Simulation summary

r2SCAN+rVV10 predicts that C5H3Br2N [#62] has an electrons per atom (filled shells, C 2p) of 2.7, a band centre from the valence band top (filled shells, C 2p) of -4.99 eV, an electrons per atom (filled shells, H 1s) of 0.7, a band centre from the valence band top (filled shells, H 1s) of -5.96 eV, an electrons per atom (filled shells, N 2p) of 3.5 and a band centre from the valence band top (filled shells, N 2p) of -3.66 eV.